Simulation summary

- Zr3O [No. 167], Pb_{Zr} defect, 1/24 substitution: DFT-r2SCAN energy of substitution 1.21 eV
- Zr4GaSb [No. 124], Al_{Ga} defect, 1/4 substitution: DFT-HSE06 (remark: doubtful: it includes the strain energy of another functional's geometry) energy of substitution 0.46 eV
- NaBi2 [No. 227], Pb_{Bi} defect, 1/16 substitution: DFT (LDA) (remark: doubtful) energy of substitution 0.25 eV
- PtPd3In4 [No. 146], Cu_{Pd} defect, 1/12 substitution: DFT-r2SCAN energy of substitution 1.15 eV
- Nb5W4 [No. 139], Hf_{Nb} defect (8-fold site), 1/15 substitution: DFT-r2SCAN energy of substitution 0.35 eV
- ZrAuGa2 [P4/mmm], Cd substituting for Ga, 1 in 16: r²SCAN-L (remark: doubtful: it includes the strain energy of another functional's geometry) energy of substitution 0.52 eV
- LaScC [No. 59], Y_{La} defect, 1/12 substitution: DFT-r2SCAN energy of substitution -0.16 eV
- TaW3Se5Te3 [P3m1], As substituting for Se (site 1 of 5), 1 in 15: rVV10 energy of substitution 1.25 eV
- Rb3FeO3 [No. 12], N_{O} defect (5-fold site), 1/12 substitution: DFT-r2SCAN energy of substitution 3.97 eV
- cubic Y2O3 [No. 206], Au_{Y} defect (site 1 of 2), 1/16 substitution: MACE-MPA-0 (machine-learned potential) energy of substitution 10.01 eV
- Sc2Te3 [No. 2], Zr_{Sc} defect (site 2 of 5), 1/16 substitution: DFT-r2SCAN energy of substitution 1.17 eV
- ordered NbNiGe0.5Si0.5 [No. 99], Ti_{Nb} defect (next to 4 Ge, 4 Nb, 4 Ni and 1 Si), 1/8 substitution: DFT-r2SCAN energy of substitution -0.31 eV
- CdClI, Br substituting for Cl in a sheet, 1 in 12: DFT-r2SCAN energy of substitution 0.29 eV
- Ga4N2PAs [Amm2], Sb substituting for As, 1 in 6: PBEsol+D3 (remark: doubtful: it includes the strain energy of another functional's geometry) energy of substitution 1.43 eV
- NbMo2CrN4 [No. 156], B_{N} defect (next to 6 Mo), 1/16 substitution: r²SCAN+rVV10 energy of substitution 0.53 eV
- TaNi8 [No. 139], Fe_{Ni} defect (next to 11 Ni and 1 Ta), 1/24 substitution: DFT-r2SCAN energy of substitution -0.06 eV
- PtTa2S4Se2, Cl_{Se} defect in a sheet, 1/10 substitution: DFT-PBEsol energy of substitution -0.26 eV
- Cu3PSe4 [No. 31], Ag_{Cu} defect (site 1 of 2), 1/12 substitution: DFT-PBEsol energy of substitution 0.21 eV
- Ta2Nb4As3P3 [No. 8], Mo_{Nb} defect (site 1 of 4), 1/12 substitution: DFT-r2SCAN energy of substitution 0.94 eV
- Au7In3 [No. 165], Pd_{Au} defect (next to 7 Au and 3 In), 1/42 substitution: DFT-r2SCAN (remark: doubtful) energy of substitution -0.62 eV
- Ti2RhCuAl8 [No. 123], Hg_{Al} defect (next to 5 Al, 2 Rh and 2 Ti), 1/16 substitution: BLYP (remark: doubtful: it includes the strain energy of another functional's geometry) energy of substitution 0.35 eV
- MoCuAl4 [No. 139], Cd_{Al} defect, 1/16 substitution: DFT (LDA) (remark: doubtful: it includes the strain energy of another functional's geometry) energy of substitution 0.83 eV
- K2NiF4-type Ca2SiO4 [I4/mmm], W substituting for Ca, 1 in 10: vdW-DF2 (remark: doubtful: it includes the strain energy of another functional's geometry) energy of substitution 9.47 eV
- Ta3Mn [P4/mmm], V substituting for Ta (13-fold site), 1 in 24: r²SCAN+SOC (remark: doubtful: it includes the strain energy of another functional's geometry) energy of substitution 0.29 eV
- ordered Mg0.125Zn0.875S0.625Te0.375 [No. 8], Hg_{Zn} defect (site 4 of 7), 1/14 substitution: PBEsol+D3(BJ) (remark: doubtful: it includes the strain energy of another functional's geometry) energy of substitution 1.15 eV
- K2PdF6 [P-3m1], Cu substituting for Pd, 1 in 6: DFT-HSE06 (remark: doubtful: it includes the strain energy of another functional's geometry) energy of substitution 2.32 eV
- chalcopyrite AgAlS2, Rh_{Al} defect, 1/8 substitution: r²SCAN+D3(BJ)-ATM (remark: doubtful: it includes the strain energy of another functional's geometry) energy of substitution 4.05 eV
- SrCa2Ga2 [No. 127], La_{Sr} defect, 1/6 substitution: WC (remark: doubtful: it includes the strain energy of another functional's geometry) energy of substitution 0.19 eV
- HfZr5TiN7 [No. 8], Cl_{N} defect (site 2 of 7), 1/21 substitution: MACE-MPA-0 (machine-learned potential) energy of substitution 2.89 eV
- orthorhombic MnAl6, Ni_{Al} defect (site 1 of 3), 1/24 substitution: DFT-r2SCAN energy of substitution -0.22 eV
- hcp Mg, Pb_{Mg} defect, 1/36 substitution: r²SCAN+D3(BJ) (remark: doubtful: it includes the strain energy of another functional's geometry) energy of substitution -0.23 eV
- VRuPtNi [No. 47], Nb_{V} defect, 1/8 substitution: r²SCAN+SOC (remark: doubtful: it includes the strain energy of another functional's geometry) energy of substitution -0.32 eV